formula; symmetry; system; method; remark; result
orthorhombic CoNiAgCu; No. 25; -0.5% [001] uniaxial strain; MACE-MPA-0 (machine-learned potential); -; "strain energy 0.155 meV/atom; axial stress under uniaxial loading (tensile positive) -0.768 GPa"
Hf3NbCN3; Amm2; -1.5% biaxial strain in the (001) plane, other dimensions held; PET-OMAD-S (machine-learned potential); -; "strain energy 11.28 meV/atom; direction-averaged in-plane stress σip (positive for tension) -10.95 GPa"
C6H9N3S2; P21; +1.5% biaxial strain in the (001) plane; rVV10; -; "strain energy 0.149 meV/atom; direction-averaged in-plane stress σip (positive for tension) 0.174 GPa"
36H-SiC; P3m1; +4.5% uniaxial strain along [0001]; EDIP (force field); -; "strain energy 26.00 meV/atom; axial stress under uniaxial loading (tensile positive) 17.79 GPa"
tetragonal AuCu3; No. 139; +3% [001] uniaxial strain; EAM (force field); -; "strain energy 3.092 meV/atom; axial stress under uniaxial loading (tensile positive) 2.633 GPa"
SC16 GaAs; -; +1% [110] uniaxial strain; r2SCAN; -; "strain energy 0.767 meV/atom; axial stress under uniaxial loading (tensile positive) 1.188 GPa"
wurtzite-stannite Ag2HgSnSe4; -; -2% [001] uniaxial strain; MACE-MPA-0 (machine-learned potential); -; "strain energy 1.816 meV/atom; axial stress under uniaxial loading (tensile positive) -0.980 GPa"
AuBe5-type UNi5; -; +1% equibiaxial strain in (001); r²SCAN+SOC; -; "strain energy 2.124 meV/atom; direction-averaged in-plane stress σip (positive for tension) 2.700 GPa"
trigonal Mg2SiO4; No. 164; (0001) biaxial strain, ε∥ = -2.4%, ε⊥ = 0; HSE06; doubtful: two programs disagree under PBEsol; strain energy 11.20 meV/atom
trigonal BaGe4O9; No. 150; -1.6% equibiaxial strain in (11-20); rigid-ion Morse (force field); doubtful: the cell isn't fully relaxed; "strain energy 3.195 meV/atom; direction-averaged in-plane stress σip (positive for tension) -2.297 GPa"
hexagonal BaMgAu; No. 189; ε = +3% along [11-20], all other strain components zero; PBEsol; -; "strain energy 2.578 meV/atom; axial stress under uniaxial loading (tensile positive) 0.961 GPa"
cubic PdSe2; -; +1.8% [110]/[001] shear strain; PBEsol; -; "strain energy 0.253 meV/atom; shear stress τ 0.300 GPa"
In2Ga2SSe3; Pm; -2.4% biaxial strain in the (001) plane; PET-OMAD-S+D3(BJ) (machine-learned potential); -; "strain energy 9.188 meV/atom; direction-averaged in-plane stress σip (positive for tension) -2.635 GPa"
K2NiF4-type Ca2GeO4; -; +1% [110] uniaxial strain; rigid-ion Morse (force field); -; "strain energy 0.860 meV/atom; axial stress under uniaxial loading (tensile positive) 2.328 GPa"
monoclinic GaNbO4; No. 12; ε = +1.5% along [100], all other strain components zero; PET-OMat-S (machine-learned potential); -; "strain energy 1.993 meV/atom; axial stress under uniaxial loading (tensile positive) 3.197 GPa"
tetragonal MnRu4Pb3; No. 139; (001) biaxial strain, ε∥ = +1.6%, ε⊥ = 0; MACE-MPA-0 (machine-learned potential); -; "strain energy 9.201 meV/atom; direction-averaged in-plane stress σip (positive for tension) 5.086 GPa"